First-principles data

* free-standing (010) slab of antipolar orthorhombic (Pbca) Hf0.5Zr0.5O2 with 6 cation layers, uncapped, strained +3% along both in-plane axes, Hf and Zr each occupying every other cation plane, face indexed on a 10.0 × 5.2 × 5.1 Å lattice: r²SCAN+rVV10 (remark: not checked against measurements; it may have no barrier to the lower form; only metastable) surface stress component parallel to the 5.21 Å lattice vector (positive = tensile) -5.80 N/m, magnitude of the surface shear stress along the 5.21 Å cell edge 1.26 N/m